We ran HSE06 on a Si atom (bonded to 2 O at 1.61 to 1.63 Å and 2 Si at 2.40 to 2.45 Å; 1.7 Å from the defect's centre; 1.3 Å into the Si from the interface) at a regular Si-Si bond with added S (charge 0; 1.6 Å into the Si from the interface) in a stack of SiO2 on Si(001) (model 2) (remark: one small model of the interface; the passivant doesn't stay bonded at the defect; the named bond stays whole, and another breaks) and found that its IAO atomic charge of silicon in the electronic ground state is 1.03 e.